one-shot HSE06 on r2SCAN+rVV10 orbitals and geometries predicts that a suspended 6-cation-layer-thick TiO2 membrane cut parallel to the (101) plane of anatase (I41/amd) (2×1 cell, bare, doped with 1 N for O and 1 F for O per 39 Å² cell, dopants in the second cation layer) (remark: the same calculation in r2SCAN+rVV10 missed its lab check) has a segregation energy from the film's middle (negative if favorable) of -0.026 eV per N.